Simulation summary

Ru_In in ZB InP (N↑ − N↓ equivalent to 1 μB at q = 0 and 2 μB at q = -1) was studied in hybrid DFT (HSE06) (remark: from an extrapolated curve; such barriers missed their lab check, and real ones can be far lower), where its classical capture barrier from the configuration-coordinate curves (hole capture at charge -1) equals 1.52 eV.

An O atom (bonded to P, and to Al of the surface) of intact adsorbed BuPO3H2 on amorphous Al2O3 surface with OH at an areal density of 7.2 nm⁻² (θ = 0.45 nm⁻²) was studied in HSE06 ΔSCF on r²SCAN+rVV10 geometries (remark: its lab check passed, but had no case like this; one small patch, and a learned potential made the glass; the surface is metastable, as it has a lower form), where its core-level O 1s binding energy (from the vacuum level of the adsorbate-free surface, calibrated to one measured line) equals 537.32 eV and its core-level O 1s binding-energy shift (relative to the substrate's own line) equals 1.33 eV.

Within optB86b-vdW, a bilayer of GaSe-type GaInS2 (S-Ga-In-S from the bottom) on ZrS2 in AbC CaaC stacking (sites lettered from the bottom, anions in capitals, strained to a common lattice) (remark: not checked against measurements) is found to have an energy relative to AbC AbbA stacking of 78.15 meV per unit cell, an interlayer spacing between the facing atomic planes of 3.582 Å and an electrostatic potential step (vacuum above minus below) of -244.9 mV.

Within r²SCAN with HSE06 band edges, Mo_Al in ordered Ga0.75Al0.25P (P-43m) (alloy with ordered site occupancies) is found to have a highest stable charge of 1 e and a lowest stable charge of -1 e.

Ir substituting for one Al atom at a depth of 5.7 Å in Al-terminated NiAl(100) was studied in rev-vdW-DF2, where its height of Ir above the clean surface's top atoms equals -5.67 Å, its displacement of Ir from the lattice site equals 0.06 Å, its distance from Ir to the nearest Ni equals 2.59 Å, its distance from Ir to the nearest Al equals 2.71 Å, its Bader charge of Ir equals -1.35 e and its largest displacement of a host atom equals 0.15 Å.

Within DD-PBE0 on HSE06 geometries, Ga on Si's site next to S on O's site in α-quartz SiO2 (P3221) (charge 0, spin 1/2, about C1 symmetry, nucleus: O with 2 Si at 1.62 Å, 3.35 Å from the atom with the most spin) is found to have an isotropic ¹⁷O hyperfine coupling a of -4.99 MHz, an axial ¹⁷O hyperfine coupling b (A∥ = a + 2b) of -1.37 MHz, a quadrupole coupling eQVzz/h of ¹⁷O of -5.42 MHz and a net spin on the atom (in its Voronoi cell) of 0.011 electrons.

H_i in zircon (ZrSiO4) (N↑ − N↓ equivalent to 0 μB at q = +1 and 1 μB at q = 0) was studied in hybrid DFT (HSE06) (remark: one charge is never the lowest (negative U); such energies were too low in their lab check), where its vertical photoionization energy (electron release from charge 0) equals 1.54 eV and its vertical emission energy if radiative (hole capture at charge 0) equals 4.91 eV.

Within rev-vdW-DF2, an ordered monolayer of the thiol C10H5F17S (R-SH → RS* + ½ H2, R = 1H,1H,2H,2H-perfluorodecyl) on bare CoSi2(111), ending in a Si-Co-Si trilayer (2.73 molecules per nm², 1 per cell) (remark: this kind of calculation missed its lab check; such changes were mostly too negative) is found to have a change in work function on coating of -0.18 eV.

Within DD-PBE0 on HSE06 geometries, the Fe_Ga–Al_Ga complex in β-Ga2O3 (charge +1, spin 2, on the Ga site with 6 O at a mean 2.00 Å and the Ga site with 6 O at a mean 2.00 Å, about C1 symmetry, nucleus: O with 1 Fe at 1.86 Å and 2 Ga at 1.88 to 1.89 Å, 1.86 Å from the atom with the most spin) (remark: the ground state is unsure) is found to have an isotropic ¹⁷O hyperfine coupling a of -6.38 MHz, an axial ¹⁷O hyperfine coupling b (A∥ = a + 2b) of -2.90 MHz, a quadrupole coupling eQVzz/h of ¹⁷O of 6.81 MHz and a net spin on the atom (in its Voronoi cell) of 0.042 electrons.

the reaction Co(tmeda)(CH3)Cl* → Co(tmeda)Cl* + CH3* on Co(0001) (tmeda: tetramethylethylenediamine) was studied in harmonic transition-state theory on RPBE//rev-vdW-DF2 (remark: only an estimate, as no saddle converged), where its log10 of the forward rate constant in s⁻¹ (200 °C) equals 3.2, its log10 of the forward rate constant in s⁻¹ (300 °C) equals 4.8 and its log10 of the forward rate constant in s⁻¹ (400 °C) equals 5.9.

Within r²SCAN ΔSCF on r²SCAN+rVV10 geometries, a Cl atom (in Cl3Si; bonded to Si; one of 3 alike) of reacted SiCl4 (split into Cl3Si (on O) and Cl (with no bond to the surface)) on amorphous Ta2O5 surface with OH at an areal density of 4.7 nm⁻² (θ = 0.79 nm⁻²) (remark: its lab check passed, but had no case like this; one small patch, and a learned potential made the glass; the surface is metastable, as it has a lower form; other products may be lower) is found to have a core-level Cl 2p3/2 binding energy (from the vacuum level of the adsorbate-free surface, calibrated to one measured line) of 204.28 eV.

Interstitial O in HfO2 (Pca21) (net spin 1 μB at charge +1 and 0 μB at charge 0) was studied in hybrid DFT (HSE06) (remark: one charge is never the lowest (negative U); such values missed their lab check), where its relaxation energy (charge +1, from the geometry of charge 0) equals 1.06 eV, its Huang Rhys factor (charge +1, from the geometry of charge 0) equals 31, its effective phonon energy (charge +1, along the +1/0 configuration coordinate) equals 28 meV, its relaxation energy (charge 0, from the geometry of charge +1) equals 1.35 eV, its Huang Rhys factor (charge 0, from the geometry of charge +1) equals 39 and its effective phonon energy (charge 0, along the +1/0 configuration coordinate) equals 30 meV.

Within r²SCAN+rVV10, the etch reaction PbF2(s) + H(Me2amd)(g) → PbF(Me2amd)(g) + HF(g) (Me2amd = N,N'-dimethylacetamidinate) of PbF2 in its bulk form (Fm-3m) is found to have an overall reaction energy per atom removed of 2.64 eV.

Within DD-PBE0 on HSE06 geometries, Rh_Si in β-Si3N4 (P6_3/m) (charge -1, spin 1, about C1 symmetry, nucleus: Si with 4 N at 1.66 to 1.76 Å, 2.91 Å from the atom with the most spin) is found to have a net spin on the atom (in its Voronoi cell) of 0.017 electrons.

one Sc atom on free-standing monolayer 1H-WSe2 with two neighbouring Se vacancies in the upper face (at the transition state for passing through) was studied in r²SCAN+rVV10, where its deformation energy of the sheet equals 4.92 eV.

Within DD-PBE0 on HSE06 geometries, Ag_Mg in rock salt MgO (charge 0, spin 1/2, about D4h symmetry, nucleus: O with 5 Mg at 2.09 to 2.13 Å and 1 Ag at 2.14 Å, 2.14 Å from the atom with the most spin, mean of 2 alike) is found to have an isotropic ¹⁷O hyperfine coupling a of -58.5 MHz, an axial ¹⁷O hyperfine coupling b (A∥ = a + 2b) of -25.9 MHz, a quadrupole coupling eQVzz/h of ¹⁷O of -3.87 MHz and a net spin on the atom (in its Voronoi cell) of 0.148 electrons.

Within HSE06 on r²SCAN geometries, the recoil ejection of NH2 from the surface of AlN(10-10) with NH2 on all top-layer Al sites and H on all top-layer N sites, one per site (surface-normal impulse toward the vacuum on all of NH2, linked to the slab by 1 N–Al bond, its N located 0.77 Å below the uppermost atom, 0.93 nm² cell at 0 K) (remark: not checked against measurements) is found to have a frozen-atom removal energy (to take neutral NH2 far away with every atom frozen) of 4.65 eV.

the gas-phase proton-transfer reaction Ta(NH2)2I3 + NH3 → Ta(NH2)3I2 + HI was studied in ωB97X-D3(BJ), where its Ta-N distance (new bond in the first product) equals 1.99 Å, its Ta-N Mayer bond order (new bond in the first product) equals 1.23, its Hirshfeld charge on the Ta in the first product equals 0.64 e, its H-I distance (new bond in the second product) equals 1.61 Å and its H-I Mayer bond order (new bond in the second product) equals 0.99.

An O atom (bonded to 4 In; 2.70 Å from the defect) at interstitial H (charge -1; as H on metal; nearest metals In at 1.8 Å, In at 2.6 Å, In at 2.9 Å, In at 3.0 Å and In at 3.1 Å) in amorphous In-Ga-Zn oxide (In:Ga:Zn = 10:1:1) was studied in DFT (r2SCAN) (remark: such values missed their lab check; a learned potential made the glass; the structure isn't a minimum in HSE06; usually not the lowest form at this charge), where its quadrupole coupling C_Q of ¹⁷O equals 1.11 MHz and its field-gradient asymmetry η equals 0.78.

Within RPBE on rescaled r²SCAN geometries, B at a vacancy trap on the Si sublattice of TiSi2 (Cmcm) (the lowest of the inequivalent Si sites, B next to 2 Si and 6 Ti, including the vacancy's formation, B taken from α-rhombohedral B, removed Si referred to the pure element) (remark: not checked against measurements) is found to have a solution energy (without zero-point energy) of 0.40 eV.

Within DFT-PBEsol, Al at the coincidence interface of Mo(110) with N-terminated WC-type TaN(0001) (one solute atom per 1.05 nm², matched at 15:14 surface cells, rotated by 0.4°, TaN strained by 1.4% and -0.7%) (remark: the same calculation in r2SCAN missed its lab check; an idealized interface, with no sites tried inside the TaN; the fracture surfaces are metastable) is found to have a Rice-Wang change in the work of separation per solute atom (negative if embrittling) (solute on the Mo fracture surface) of -0.95 eV.

Within r²SCAN ΔSCF on HSE06+D3(BJ) geometries, an O atom (bonded to 3 Hf at 1.98 to 2.20 Å; 2.4 Å from the defect's centre; 2.6 Å into the amorphous HfO2 from the interface) at an O dangling bond (backed by three Hf) (charge -1; 1.5 Å into the amorphous HfO2 from the interface) in a stack of amorphous HfO2 on single-layer MoS2 (remark: atoms' shifts narrowly missed their lab check; one small model of the interface) is found to have a core-level O 1s binding-energy shift (relative to the mean line inside the amorphous HfO2 without the defect) of -0.65 eV.

Within optB86b-vdW, a bilayer of PtSSe (Se-Pt-S from the bottom) on GaS in AbbA AbC stacking (sites lettered from the bottom, anions in capitals, strained to a common lattice) (remark: not checked against measurements; sensitive to the choice of valence shells) is found to have an energy relative to AbbA BcA stacking of 67.79 meV per unit cell and an interlayer spacing between the facing atomic planes of 3.775 Å.

An O vacancy holding one H (charge 0; as H on metal; the missing O was bonded to 2 In and 1 Zn; nearest metals In at 2.0 Å, Zn at 2.1 Å, In at 2.6 Å, Ga at 3.2 Å and Ga at 3.3 Å) in amorphous InGaZnO4 (cooled at 270 K/ps) was studied in HSE06 on r²SCAN geometries (remark: not checked against measurements; a learned potential made the glass; it may ionize in a larger cell; this form is never the stable one in HSE06), where its standard deviation of the whole ESR pattern from In, Ga and H hyperfine splittings equals 704.5 mT, its standard deviation of the whole ESR pattern from In, Ga and H hyperfine splittings (without the nucleus that adds most) equals 46.5 mT and its participation ratio of the spin (as a share of a cell of about 170 atoms) equals 0.025.